Crystal & Symmetry & Case & Functional & Remark & Formation energy per atom [eV/atom] \\
\hline
rhombohedral LaLiO$_2$ & R-3m, #166 & - & DFT-HSE06 & - & -2.74 \\
orthorhombic AlAgSe$_2$ & Amm2, #38 & - & r2SCAN+D4 & doubtful: it includes the strain energy of another functional's geometry & -0.57 \\
TaMoPt4 & Pmmm & - & DFT-r2SCAN & - & -0.59 \\
tetragonal NbRb$_3$O$_4$ & I-42m, #121 & - & BEEF-vdW & - & -2.25 \\
rhombohedral FeRuMg$_2$O$_6$ & R3, #146 & R3 site ordering, fraction of unlike pairs = 23% & rVV10 & doubtful: it includes the strain energy of another functional's geometry & -1.87 \\
tetragonal HgPt$_3$Mg$_4$ & P4/mmm, #123 & - & DFT-PBEsol & - & -0.66 \\
trigonal Bi$_2$Hg$_4$LiCs & P3m1, #156 & - & MACE-MPA-0 (machine-learned potential) & - & -0.18 \\
cubic RbTl$_2$AsF$_6$ & Fm-3m, #225 & - & DFT-PBEsol & - & -2.01 \\
rhombohedral Al$_2$Hf$_5$C$_3$ & R-3m, #166 & - & MACE-MPA-0 (machine-learned potential) & - & -0.81 \\
tetragonal Zn$_2$GeTe$_4$ & I-42m, #121 & - & PET-OMAD-S (machine-learned potential) & - & -0.21 \\
hexagonal PdCuTi & P6/mmm, #191 & - & DFT-r2SCAN & - & -0.20 \\
trigonal Al$_2$Zn$_2$S$_2$Se$_3$ & P-3m1, #164 & - & r2SCAN+D3(BJ) & - & -0.92 \\
cubic GaAlCa$_6$O$_2$ & Fm-3m, #225 & - & DFT-PBEsol & - & -1.38 \\
monoclinic SnMg$_6$Ba$_2$Si$_2$ & Cm, #8 & - & DFT-r2SCAN & - & -0.32 \\
tetragonal Ga$_3$AgFe$_2$ & P4/mmm, #123 & spin-polarized, FM & RPA@PBEsol & doubtful: it includes the strain energy of another functional's geometry & -0.03 \\
tetragonal Ga$_4$CuNi$_5$ & P4/mmm, #123 & - & MACE-MPA-0 (machine-learned potential) & - & -0.31 \\
orthorhombic Ti$_2$Sr$_2$O$_5$ & Pmmm, #47 & - & DFT (LDA) & doubtful: it includes the strain energy of another functional's geometry & -3.44 \\
hexagonal Cu$_2$ZrSb & P6$_3$/mmc, #194 & - & r2SCAN+rVV10 & - & -0.21 \\
tetragonal AlRhRu$_2$ & P4/mmm, #123 & - & RPA@r2SCAN & - & -0.12 \\
LuCuO2 & R-3m & - & DFT-PBEsol & - & -2.35 \\
monoclinic Al$_4$Pt$_2$Pd & C2/m, #12 & - & DFT-PBEsol & - & -0.71 \\
tetragonal ZnNi$_5$Fe$_2$ & I4/mmm, #139 & - & DFT-r2SCAN & - & -0.10 \\
tetragonal CoPt$_7$ & I4/mmm, #139 & - & DFT (LDA) & not the ground state; doubtful: it includes the strain energy of another functional's geometry & 0.00 \\
cubic Zn$_4$RuLa & F-43m, #216 & - & DFT-PBEsol & - & -0.16 \\
triclinic SnIn$_2$S$_5$ & P1, #1 & - & DFT-r2SCAN & - & -0.53 \\
Y4In2O & P21/m & - & DFT-PBEsol & - & -1.20 \\
orthorhombic Ni$_4$NbHf$_2$Ge$_4$ & Immm, #71 & - & SOGGA11 & doubtful: it includes the strain energy of another functional's geometry & -0.61 \\
orthorhombic Ta$_2$HfC & Cmmm, #65 & Cmmm site ordering, fraction of unlike pairs = 44% & DFT-PBEsol & - & -0.31 \\
tetragonal AuFe$_4$Nb$_5$ & P4/mmm, #123 & - & MACE-MPA-0 (machine-learned potential) & - & -0.04 \\
rhombohedral In$_3$SrBa$_2$Ge$_3$H$_3$ & R3, #146 & - & DFT-HSE06 & - & -0.49 \\
tetragonal Pd$_5$MnMg$_4$ & P4/mmm, #123 & - & DFT-PBEsol & not the ground state & -0.58 \\
Sr2ZrPbO6 & Pmna & - & MACE-MPA-0+D3(BJ) (machine-learned potential) & - & -2.73 \\